* Mg2C3 in C2/m: r2SCAN shifted to the HSE06 gap RI (long-wavelength limit) 2.62, ion-clamped dielectric constant 6.88, refractive index at a wavelength of 589 nm 2.84, Δn(λ → ∞) 1.116, birefringence value (Δn) at λ = 589 nm 1.396, direct absorption onset at α = 1 μm⁻¹ 3.11 eV
* Ca2HgF6 (calcium mercury fluoride) in No. 71: r2SCAN shifted to the HSE06 gap RI (long-wavelength limit) 1.56, ion-clamped dielectric constant 2.44, refractive index at a wavelength of 589 nm 1.58, Δn(λ → ∞) 0.002, birefringence value (Δn) at λ = 589 nm 0.003, reciprocal dispersive power 60
* FeRuO4 (iron ruthenium oxide) in No. 109: r2SCAN+U shifted to the HSE06 gap RI (long-wavelength limit) 3.06, ion-clamped dielectric constant 9.35, refractive index at a wavelength of 589 nm 3.85, Δn(λ → ∞) 0.009, birefringence value (Δn) at λ = 589 nm 0.201, direct absorption onset at α = 1 μm⁻¹ 1.83 eV
* RbLiPbBr4 (rubidium lithium lead bromide) in No. 11: r2SCAN shifted to the HSE06 gap with spin–orbit coupling RI (long-wavelength limit) 1.97, ion-clamped dielectric constant 3.88, refractive index at a wavelength of 589 nm 2.06, Δn(λ → ∞) 0.102, birefringence value (Δn) at λ = 589 nm 0.116, reciprocal dispersive power 14
* Sr6CdZr(BO3)6 in R-3: r2SCAN shifted to the HSE06 gap RI (long-wavelength limit) 1.74, ion-clamped dielectric constant 3.03, refractive index at a wavelength of 589 nm 1.76, Δn(λ → ∞) 0.018, birefringence value (Δn) at λ = 589 nm 0.020, reciprocal dispersive power 56
* AsBaBrSr in No. 160: r2SCAN+rVV10 shifted to the HSE06 gap RI (long-wavelength limit) 2.35, ion-clamped dielectric constant 5.50, refractive index at a wavelength of 589 nm 2.81, Δn(λ → ∞) 0.026, birefringence value (Δn) at λ = 589 nm 0.168, direct absorption onset at α = 1 μm⁻¹ 2.01 eV
* C9H10AsNO4 in No. 2: r2SCAN+rVV10 shifted to the HSE06 gap RI (long-wavelength limit) 1.80, ion-clamped dielectric constant 3.24, refractive index at a wavelength of 589 nm 1.86, Δn(λ → ∞) 0.466, birefringence value (Δn) at λ = 589 nm 0.558, reciprocal dispersive power 16
* Tl5ScS4 (thallium scandium sulfide) in No. 12: r2SCAN+rVV10 shifted to the HSE06 gap RI (long-wavelength limit) 3.07, ion-clamped dielectric constant 9.44, refractive index at a wavelength of 589 nm 4.01, Δn(λ → ∞) 0.170, birefringence value (Δn) at λ = 589 nm 0.659, direct absorption onset at α = 1 μm⁻¹ 2.07 eV
* Na3TcN3 in P21/c: r2SCAN shifted to the HSE06 gap RI (long-wavelength limit) 2.24, ion-clamped dielectric constant 5.02, refractive index at a wavelength of 589 nm 2.40, Δn(λ → ∞) 0.437, birefringence value (Δn) at λ = 589 nm 0.581, direct absorption onset at α = 1 μm⁻¹ 2.61 eV
* CrGeO6Sn in No. 102: r2SCAN+U shifted to the HSE06 gap RI (long-wavelength limit) 2.28, ion-clamped dielectric constant 5.19, refractive index at a wavelength of 589 nm 2.61, Δn(λ → ∞) 0.041, birefringence value (Δn) at λ = 589 nm 0.038, direct absorption onset at α = 1 μm⁻¹ 2.06 eV
* Br8NOs2 in No. 12: r2SCAN+rVV10 shifted to the HSE06 gap RI (long-wavelength limit) 3.76, ion-clamped dielectric constant 14.2, refractive index at a wavelength of 589 nm 1.95, Δn(λ → ∞) 1.890, birefringence value (Δn) at λ = 589 nm 2.220, direct absorption onset at α = 1 μm⁻¹ 0.86 eV
* CaSnF4 in P4/mmm: r2SCAN shifted to the HSE06 gap RI (long-wavelength limit) 1.73, ion-clamped dielectric constant 2.98, refractive index at a wavelength of 589 nm 1.76, Δn(λ → ∞) 0.013, birefringence value (Δn) at λ = 589 nm 0.021, reciprocal dispersive power 28
* SrMnF6 in Fm-3m: r2SCAN+U shifted to the HSE06 gap RI (long-wavelength limit) 1.45, ion-clamped dielectric constant 2.10, refractive index at a wavelength of 589 nm 1.46, reciprocal dispersive power 41, direct absorption onset at α = 1 μm⁻¹ 6.49 eV, computed absorption threshold measured from the band-gap energy 0.68 eV
* Na4Sc3MoO8 (sodium scandium molybdenum oxide) in No. 166: r2SCAN+U shifted to the HSE06 gap RI (long-wavelength limit) 1.97, ion-clamped dielectric constant 3.88, refractive index at a wavelength of 589 nm 2.02, Δn(λ → ∞) 0.140, birefringence value (Δn) at λ = 589 nm 0.164, reciprocal dispersive power 23
* Br10K4ORu2 in No. 139: r2SCAN+rVV10 shifted to the HSE06 gap RI (long-wavelength limit) 2.42, ion-clamped dielectric constant 5.86, Δn(λ → ∞) 0.962, birefringence value (Δn) at λ = 589 nm 4.253, direct absorption onset at α = 1 μm⁻¹ 1.65 eV, computed absorption threshold measured from the band-gap energy 0.20 eV
* F6Li2Si in No. 150: r2SCAN shifted to the HSE06 gap RI (long-wavelength limit) 1.38, ion-clamped dielectric constant 1.89, refractive index at a wavelength of 589 nm 1.38, Δn(λ → ∞) 0.005, birefringence value (Δn) at λ = 589 nm 0.005, reciprocal dispersive power 160
* O12Rb2SnTe3 in No. 166: r2SCAN shifted to the HSE06 gap RI (long-wavelength limit) 1.82, ion-clamped dielectric constant 3.29, refractive index at a wavelength of 589 nm 1.85, Δn(λ → ∞) 0.021, birefringence value (Δn) at λ = 589 nm 0.022, reciprocal dispersive power 29
* Na3PrTb2Te6 (sodium praseodymium terbium telluride) in No. 12: r2SCAN+rVV10 shifted to the HSE06 gap RI (long-wavelength limit) 2.64, ion-clamped dielectric constant 6.95, refractive index at a wavelength of 589 nm 3.00, Δn(λ → ∞) 0.177, birefringence value (Δn) at λ = 589 nm 0.329, direct absorption onset at α = 1 μm⁻¹ 2.75 eV
* MgO8P2SrV in No. 2: r2SCAN+U shifted to the HSE06 gap RI (long-wavelength limit) 1.68, ion-clamped dielectric constant 2.83, refractive index at a wavelength of 589 nm 1.70, Δn(λ → ∞) 0.018, birefringence value (Δn) at λ = 589 nm 0.019, reciprocal dispersive power 63
* PbMn2Br6 (lead manganese bromide) in No. 12: r2SCAN+U+rVV10 shifted to the HSE06 gap RI (long-wavelength limit) 2.04, ion-clamped dielectric constant 4.16, refractive index at a wavelength of 589 nm 2.11, Δn(λ → ∞) 0.109, birefringence value (Δn) at λ = 589 nm 0.127, reciprocal dispersive power 21
* CuF3 in Im-3: r2SCAN shifted to the HSE06 gap RI (long-wavelength limit) 2.02, ion-clamped dielectric constant 4.09, refractive index at a wavelength of 589 nm 2.18, reciprocal dispersive power 8.4, direct absorption onset at α = 1 μm⁻¹ 3.78 eV, computed absorption threshold measured from the band-gap energy 0.11 eV
* CsSrAsCl6 in P312: r2SCAN+rVV10 shifted to the HSE06 gap RI (long-wavelength limit) 1.78, ion-clamped dielectric constant 3.17, refractive index at a wavelength of 589 nm 1.84, Δn(λ → ∞) 0.008, birefringence value (Δn) at λ = 589 nm 0.010, reciprocal dispersive power 19
* K3STaTe3 in No. 160: r2SCAN+rVV10 shifted to the HSE06 gap RI (long-wavelength limit) 2.31, ion-clamped dielectric constant 5.35, refractive index at a wavelength of 589 nm 2.73, Δn(λ → ∞) 0.175, birefringence value (Δn) at λ = 589 nm 0.493, direct absorption onset at α = 1 μm⁻¹ 2.00 eV
* Ta2VF12 (tantalum vanadium fluoride) in No. 2: r2SCAN+U+rVV10 shifted to the HSE06 gap RI (long-wavelength limit) 1.61, ion-clamped dielectric constant 2.59, refractive index at a wavelength of 589 nm 1.65, Δn(λ → ∞) 0.022, birefringence value (Δn) at λ = 589 nm 0.041, reciprocal dispersive power 12
* GaH2O6Pu in No. 2: r2SCAN shifted to the HSE06 gap RI (long-wavelength limit) 2.16, ion-clamped dielectric constant 4.65, refractive index at a wavelength of 589 nm 2.26, Δn(λ → ∞) 0.452, birefringence value (Δn) at λ = 589 nm 0.518, reciprocal dispersive power 12
* K2PtH4 (potassium platinum hydride) in No. 136: r2SCAN shifted to the HSE06 gap RI (long-wavelength limit) 1.75, ion-clamped dielectric constant 3.06, refractive index at a wavelength of 589 nm 1.80, Δn(λ → ∞) 0.010, birefringence value (Δn) at λ = 589 nm 0.001, reciprocal dispersive power 20
* Rb2K3AgP2 (rubidium potassium silver phosphide) in No. 194: r2SCAN+rVV10 shifted to the HSE06 gap RI (long-wavelength limit) 2.39, ion-clamped dielectric constant 5.70, refractive index at a wavelength of 589 nm 3.15, Δn(λ → ∞) 0.465, birefringence value (Δn) at λ = 589 nm 1.334, direct absorption onset at α = 1 μm⁻¹ 1.76 eV
* B2H14N2Ra in No. 30: r2SCAN+rVV10 shifted to the HSE06 gap RI (long-wavelength limit) 1.57, ion-clamped dielectric constant 2.46, refractive index at a wavelength of 589 nm 1.58, Δn(λ → ∞) 0.000, birefringence value (Δn) at λ = 589 nm 0.001, reciprocal dispersive power 54
* AgAlTe2 (silver aluminum telluride) in No. 31: r2SCAN+rVV10 shifted to the HSE06 gap RI (long-wavelength limit) 2.93, ion-clamped dielectric constant 8.57, refractive index at a wavelength of 589 nm 3.36, Δn(λ → ∞) 0.054, birefringence value (Δn) at λ = 589 nm 0.429, direct absorption onset at α = 1 μm⁻¹ 0.93 eV
* C11H8FNO in No. 2: r2SCAN+rVV10 shifted to the HSE06 gap RI (long-wavelength limit) 1.86, ion-clamped dielectric constant 3.45, refractive index at a wavelength of 589 nm 1.94, Δn(λ → ∞) 0.443, birefringence value (Δn) at λ = 589 nm 0.549, reciprocal dispersive power 12
* Rb2LiBaBr5 in Cmc21: r2SCAN+rVV10 shifted to the HSE06 gap RI (long-wavelength limit) 1.70, ion-clamped dielectric constant 2.87, refractive index at a wavelength of 589 nm 1.72, Δn(λ → ∞) 0.014, birefringence value (Δn) at λ = 589 nm 0.015, reciprocal dispersive power 37
* Rb2KUTe4 (rubidium potassium uranium telluride) in No. 10: r2SCAN+rVV10 shifted to the HSE06 gap RI (long-wavelength limit) 2.55, ion-clamped dielectric constant 6.49, refractive index at a wavelength of 589 nm 2.61, Δn(λ → ∞) 0.398, birefringence value (Δn) at λ = 589 nm 0.861, direct absorption onset at α = 1 μm⁻¹ 1.09 eV